Calculated properties

r2SCAN predicts that P on In's site near the interface of pseudomorphic In0.5Ga0.5As on InP(001) (1.0 Å into the InP from interface 1, at a site bonded to 2 As + 2 P) (remark: one site in one model; one charge is only metastable; the same calculation in HSE06 missed its lab check) has a thermodynamic charge-state transition energy (+1/0) from the valence band top of In0.5Ga0.5As of 0.38 eV and a thermodynamic charge-state transition energy (0/-1) from the valence band top of In0.5Ga0.5As of 0.92 eV.
r2SCAN on r2SCAN+rVV10 geometries gives a surface Si atom (bonded to O and 2 N, and to O of the adsorbate; 1.1 Å below the adsorbate-free surface's top heavy atom) beside adsorbed atomic O on Si3N4(0001) (β phase, OH: 6.0 nm⁻², NH: 6.0 nm⁻²) (coverage 0.67 per nm²) (remark: the surface is metastable, as it has a lower form; a bond of the surface opens) a net Bader charge of the silicon atom in the ground state of 3.14 e and a net Bader charge of the core-ionized silicon atom, core-hole charge included of 3.20 e.
rev-vdW-DF2 with spin-orbit coupling predicts that a bilayer of HfSSe (Se-Hf-S from the bottom) on ZrS2 in AbC AcB stacking (sites lettered from the bottom, anions in capitals, strained to a common lattice) (remark: not checked against measurements) has a calculated VBM–CBM gap of 0.36 eV.
r2SCAN with HSE06 band edges predicts that Ni(i) in GaAl7N8 in Cm (an ordered alloy, in the growth that favours it most, with chemical potentials relative to the elements of -0.66 eV for Ni) (remark: a lower state may be missing; not checked against measurements) has an E_form at the VBM (q = -3) of 22.01 eV.
HSE06 ΔSCF on r2SCAN+rVV10 geometries gives an F atom (in C4F5; bonded to C, and to Mg of the surface; one of 2 alike) of reacted hexafluorobutadiene (split into C4F5 (on Mg and O) and F (on Mg)) on bare MgO(100) surface (coverage 0.71 per nm²) (remark: its lab check passed, but had no case like this; other products may be lower) a F 1s BE (vs. E_vac of the adsorbate-free surface, one-point calibration to experiment) of 691.38 eV.
r2SCAN-D4//ωB97X-D3(BJ) gives the gas-phase dissociative ionization e⁻ + Mo(vtms)(CO)4 → Mo(vtms)(CO)3 + CO⁺ + 2 e⁻ (vtms: vinyltrimethylsilane) (remark: not checked against measurements; a structure keeps a stray imaginary mode) a thermodynamic energy threshold E_thr at 0 K of 15.22 eV.
r2SCAN with HSE06 band edges predicts that Ca(Zn) in MgZn7Se8 in F-43m (an ordered alloy, on the 4b site with 4 Se neighbours at a mean 2.47 Å, in the growth that favours it most, with chemical potentials relative to the elements of -4.59 eV for Ca and -1.67 eV for Zn) (remark: not checked against measurements) has an E_form at the VBM (q = +2) of 1.66 eV, an E_form at the VBM (q = 0) of 1.15 eV and a defect formation energy with E_F halfway between the VBM and CBM of 1.15 eV.
r2SCAN gives the (B(C)–V(Si)) defect complex in 4H-SiC in P63mc (on the hexagonal site of Si and the quasi-cubic site of C, net spin 2 μB at charge -1 and 1 μB at charge -2) (remark: the same atoms are lower as another defect; such values missed their lab check) a Franck–Condon relaxation energy in charge state -1 after a vertical transition from charge state -2 of 0.31 eV, a Huang-Rhys parameter for charge state -1, from the relaxed geometry of charge state -2 of 4.6, an effective vibrational energy ħΩ of the charge -1 state along the -1/-2 configuration coordinate of 56 meV, a Franck–Condon relaxation energy in charge state -2 after a vertical transition from charge state -1 of 0.31 eV, a Huang-Rhys parameter for charge state -2, from the relaxed geometry of charge state -1 of 4.4 and an effective vibrational energy ħΩ of the charge -2 state along the -1/-2 configuration coordinate of 59 meV.